First-principles data

Task: estimate the HSE06 result for Ru3MoSi2 (P4/mmm).
Answer: formation energy per atom -0.61 eV per atom